1. hydroxylated α-cristobalite SiO2(101) (single silanols, 4.9 OH/nm²), band of the O-H stretch of OH bonded to Si (one mode per cell) at the reacting site before the step O-SiMe3* + SiH2(NEt2)2 → O-SiH2(NEt2)* + SiMe3(NEt2) (earlier: SiMe3(NMe2) binds at O-H and loses NMe2 as HNMe2), 1.6 nm² surface cell: r²SCAN+rVV10 average length of the stretching bonds 0.963 angstrom, bond-parallel Cartesian force constant k_∥ between the two bonded atoms 48.9 eV/Å²